Simulation summary

C9H9N3O2 (space group P-1, #2) was studied in r2SCAN+rVV10, where its elastic stiffness C45 equals -0.5 GPa, its elastic stiffness C46 equals 0.2 GPa and its elastic stiffness C56 equals 1.1 GPa.

Within r²SCAN, PtAlGe (space group F-43m, #216) is found to have an elastic stiffness C11 of 171 GPa, an elastic stiffness C12 of 123 GPa and an elastic stiffness C44 of 37.2 GPa.

Within r²SCAN, CaMg5 (space group Cmmm) is found to have an elastic stiffness C11 of 55.1 GPa, an elastic stiffness C12 of 34.7 GPa, an elastic stiffness C13 of 13.5 GPa, an elastic stiffness C22 of 31.7 GPa, an elastic stiffness C23 of 30.1 GPa and an elastic stiffness C33 of 58.0 GPa.

Ag2Al (space group Cm, #8) was studied in r²SCAN, where its elastic stiffness C44 equals 34.8 GPa, its elastic stiffness C55 equals 41.7 GPa, its elastic stiffness C66 equals 41.8 GPa, its elastic stiffness C15 equals -11.5 GPa, its elastic stiffness C25 equals 3.6 GPa and its elastic stiffness C35 equals -6.5 GPa.

Li12Mo5O17 (space group P-1, #2) was studied in r2SCAN+U, where its elastic stiffness C45 equals 0.1 GPa, its elastic stiffness C46 equals 5.1 GPa and its elastic stiffness C56 equals 2.4 GPa.

Within r²SCAN, Cs2H2SiP4O14 (space group P-1, #2) is found to have an elastic stiffness C11 of 61.2 GPa, an elastic stiffness C12 of 19.1 GPa, an elastic stiffness C13 of 14.0 GPa, an elastic stiffness C22 of 61.2 GPa, an elastic stiffness C23 of 12.9 GPa and an elastic stiffness C33 of 38.4 GPa.

SrCa3Mg8 (space group R3m) was studied in r²SCAN, where its elastic stiffness C11 equals 61.9 GPa, its elastic stiffness C12 equals 16.6 GPa, its elastic stiffness C13 equals 12.5 GPa, its elastic stiffness C33 equals 65.6 GPa, its elastic stiffness C44 equals 18.3 GPa and its elastic stiffness C14 equals -5.5 GPa.

Cd2Zn2TeSe3 (space group C2) was studied in r2SCAN+rVV10, where its elastic stiffness C44 equals 28.4 GPa, its elastic stiffness C55 equals 17.9 GPa, its elastic stiffness C66 equals 28.8 GPa, its elastic stiffness C15 equals -8.7 GPa, its elastic stiffness C25 equals 0.3 GPa and its elastic stiffness C35 equals 7.4 GPa.

Within r2SCAN+rVV10, ZrNb2Te6 (space group C2/m, #12) is found to have an elastic stiffness C11 of 45.1 GPa, an elastic stiffness C12 of 16.2 GPa, an elastic stiffness C13 of 19.4 GPa, an elastic stiffness C22 of 81.6 GPa, an elastic stiffness C23 of 11.4 GPa and an elastic stiffness C33 of 84.6 GPa.

zeta-divanadium pentoxide was studied in r²SCAN, where its elastic stiffness C44 equals 41.1 GPa, its elastic stiffness C55 equals 30.8 GPa, its elastic stiffness C66 equals 40.4 GPa, its elastic stiffness C15 equals -1.4 GPa, its elastic stiffness C25 equals -20.7 GPa and its elastic stiffness C35 equals -23.6 GPa.

Within r²SCAN, YScAgAu (space group F-43m) is found to have an elastic stiffness C11 of 127 GPa, an elastic stiffness C12 of 74.0 GPa and an elastic stiffness C44 of 24.5 GPa.

ordered AuIn0.5Ga0.5 (space group P21/m, #11) was studied in r²SCAN, where its elastic stiffness C44 equals 40.6 GPa, its elastic stiffness C55 equals 25.1 GPa, its elastic stiffness C66 equals 42.5 GPa, its elastic stiffness C15 equals 13.8 GPa, its elastic stiffness C25 equals -0.7 GPa and its elastic stiffness C35 equals -2.5 GPa.

Within r²SCAN, PrMgRh (space group Pnma) is found to have an elastic stiffness C11 of 117 GPa, an elastic stiffness C12 of 65.7 GPa, an elastic stiffness C13 of 47.9 GPa, an elastic stiffness C22 of 105 GPa, an elastic stiffness C23 of 68.1 GPa and an elastic stiffness C33 of 109 GPa.

YCo2Zn3 (space group Imma, #74) was studied in r²SCAN, where its elastic stiffness C11 equals 181 GPa, its elastic stiffness C12 equals 74.8 GPa, its elastic stiffness C13 equals 76.9 GPa, its elastic stiffness C22 equals 176 GPa, its elastic stiffness C23 equals 68.9 GPa and its elastic stiffness C33 equals 175 GPa.

Ba2Cu2CoO2S2 (space group I4/mmm, #139) was studied in r²SCAN, where its elastic stiffness C11 equals 152 GPa, its elastic stiffness C12 equals 69.7 GPa, its elastic stiffness C13 equals 57.8 GPa, its elastic stiffness C33 equals 107 GPa, its elastic stiffness C44 equals 44.3 GPa and its elastic stiffness C66 equals 54.3 GPa.

Within r2SCAN+rVV10, Ba2ZnAsP (space group Pmmn, #59) is found to have an elastic stiffness C44 of 22.9 GPa, an elastic stiffness C55 of 10.2 GPa and an elastic stiffness C66 of 18.7 GPa.

Zr2AuAl (space group P4/mmm, #123) was studied in r²SCAN, where its elastic stiffness C11 equals 138 GPa, its elastic stiffness C12 equals 114 GPa, its elastic stiffness C13 equals 104 GPa, its elastic stiffness C33 equals 184 GPa, its elastic stiffness C44 equals 88.2 GPa and its elastic stiffness C66 equals 45.8 GPa.

Within r²SCAN, MgPdCuAu (space group Pmmm, #47) is found to have an elastic stiffness C11 of 169 GPa, an elastic stiffness C12 of 106 GPa, an elastic stiffness C13 of 109 GPa, an elastic stiffness C22 of 191 GPa, an elastic stiffness C23 of 111 GPa and an elastic stiffness C33 of 194 GPa.

Sr5Rh2Zn5 (space group C2/m, #12) was studied in r²SCAN, where its elastic stiffness C46 equals 3.4 GPa.

Within r²SCAN, scheelite-type NaLaMo2O8 (space group I-4, #82) is found to have an elastic stiffness C16 of 12.8 GPa.

Within r²SCAN, Sn3(AsO4)F3 (space group R3, #146) is found to have an elastic stiffness C15 of 2.7 GPa.

FeCu4Zn5 (space group P4/mmm) was studied in r²SCAN, where its elastic stiffness C11 equals 206 GPa, its elastic stiffness C12 equals 71.8 GPa, its elastic stiffness C13 equals 125 GPa, its elastic stiffness C33 equals 154 GPa, its elastic stiffness C44 equals 93.8 GPa and its elastic stiffness C66 equals 36.0 GPa.

AgSb4Te7 (space group P-3m1, #164) was studied in r2SCAN+rVV10, where its elastic stiffness C11 equals 66.2 GPa, its elastic stiffness C12 equals 25.2 GPa, its elastic stiffness C13 equals 22.4 GPa, its elastic stiffness C33 equals 37.7 GPa, its elastic stiffness C44 equals 13.3 GPa and its elastic stiffness C14 equals 4.3 GPa.

PdSiS3 (space group C2/m, #12) was studied in r2SCAN+rVV10, where its elastic stiffness C44 equals 19.7 GPa, its elastic stiffness C55 equals 4.5 GPa, its elastic stiffness C66 equals 5.6 GPa, its elastic stiffness C15 equals -1.3 GPa, its elastic stiffness C25 equals -0.5 GPa and its elastic stiffness C35 equals 0.9 GPa.

Ca3Fe2Si4O14 (space group C2/c) was studied in r2SCAN+U, where its elastic stiffness C11 equals 145 GPa, its elastic stiffness C12 equals 59.2 GPa, its elastic stiffness C13 equals 71.1 GPa, its elastic stiffness C22 equals 176 GPa, its elastic stiffness C23 equals 75.7 GPa and its elastic stiffness C33 equals 219 GPa.

LaNiRu2Ga4 (space group R-3m, #166) was studied in r²SCAN, where its elastic stiffness C11 equals 227 GPa, its elastic stiffness C12 equals 104 GPa, its elastic stiffness C13 equals 76.0 GPa, its elastic stiffness C33 equals 162 GPa, its elastic stiffness C44 equals 57.2 GPa and its elastic stiffness C14 equals -24.6 GPa.

LiCo(SO4)F (lithium cobalt fluorosulfate) (space group P-1, #2) was studied in r2SCAN+U, where its elastic stiffness C44 equals 44.6 GPa, its elastic stiffness C55 equals 27.6 GPa, its elastic stiffness C66 equals 26.5 GPa, its elastic stiffness C14 equals 12.3 GPa, its elastic stiffness C15 equals -1.9 GPa and its elastic stiffness C16 equals -9.7 GPa.

Within r²SCAN, Y2MnGe3 (space group Pmm2, #25) is found to have an elastic stiffness C44 of 42.2 GPa, an elastic stiffness C55 of 48.1 GPa and an elastic stiffness C66 of 41.3 GPa.

Within r²SCAN, Ca4Ni3Cu (space group Pmm2, #25) is found to have an elastic stiffness C11 of 85.0 GPa, an elastic stiffness C12 of 27.0 GPa, an elastic stiffness C13 of 35.6 GPa, an elastic stiffness C22 of 69.8 GPa, an elastic stiffness C23 of 33.5 GPa and an elastic stiffness C33 of 57.6 GPa.

Within r²SCAN, V6IrPd (space group Pm-3, #200) is found to have an elastic stiffness C11 of 426 GPa, an elastic stiffness C12 of 137 GPa and an elastic stiffness C44 of 88.3 GPa.

CsMoBr6 (space group C2/c) was studied in r2SCAN+U+rVV10, where its elastic stiffness C44 equals 7.1 GPa, its elastic stiffness C55 equals 8.8 GPa, its elastic stiffness C66 equals 7.7 GPa, its elastic stiffness C15 equals -1.6 GPa, its elastic stiffness C25 equals 1.7 GPa and its elastic stiffness C35 equals 0.5 GPa.

Within r²SCAN, CaTaRu2 (space group P4/mmm, #123) is found to have an elastic stiffness C11 of 303 GPa, an elastic stiffness C12 of 99.7 GPa, an elastic stiffness C13 of 71.7 GPa, an elastic stiffness C33 of 192 GPa, an elastic stiffness C44 of 60.0 GPa and an elastic stiffness C66 of 69.6 GPa.